When SnGeSTe in No. 160 is calculated with r²SCAN+rVV10 (remark: doubtful: the gap is so narrow that the bands may be inverted), the harmonic mean of the directional hole effective masses is 0.071 m₀.
When RbK₂B₂Ta₃O₁₂ in No. 38 is calculated with DFT (PBEsol) (remark: doubtful), the harmonic mean of the directional hole effective masses is 3.069 m₀.
When Ba₄HfZrSn₂O₁₂ in No. 139 is calculated with DFT (PBE) (remark: doubtful), the harmonic mean of the directional hole effective masses is 1.265 m₀.
When a sheet of MgSn₅O₆ in No. 25 (2-layer-thick film) is calculated with rVV10, the harmonic mean of the directional hole effective masses is 1.395 m₀.
We ran DFT (PBEsol) on BaSrHfSnO6 in I-4 (remark: doubtful) and found that its harmonic mean of the directional hole effective masses is 1.415 m₀.
When La₂LuYO₆ in No. 6 is calculated with r2SCAN meta-GGA (remark: doubtful), the harmonic mean of the directional hole effective masses is 4.375 m₀.
When Al₄AsPSb₂ in No. 6 is calculated with PBE+D4, the harmonic mean of the directional hole effective masses is 0.326 m₀, the highest zone-center phonon frequency of the computed cell is 412.9 cm⁻¹ and the energy of mixing ΔE_mix (reference states: Al₂AsSb and Al₂PSb, both in space group Pmn21) is 1.842 meV per atom.
We ran LAK on CaMgTe₂ in No. 156 (remark: doubtful) and found that its harmonic mean of the directional hole effective masses is 1.296 m₀.
We ran DFT (PBEsol) on a sheet of HfPtS₄ in No. 10 (1L) (remark: doubtful: the cell's symmetry or starting geometry may have kept it from a lower structure) and found that its harmonic mean of the directional hole effective masses is 0.710 m₀.
When BaSrCd₂As₄O₁₄ in No. 1 is calculated with DFT (PBEsol) (remark: doubtful), the harmonic mean of the directional hole effective masses is 2.388 m₀.
We ran PBE+D3(BJ) on AlNbAs2Br2 in Pm (remark: doubtful: the gap is so narrow that the bands may be inverted) and found that its harmonic mean of the directional hole effective masses is 0.686 m₀.
We ran r²SCAN+D3(BJ) on Se in No. 152 and found that its harmonic mean of the directional hole effective masses is 0.252 m₀. In experiments on Se (P3121), the hole mass is 1.4 m_e (trigonal, density-of-states).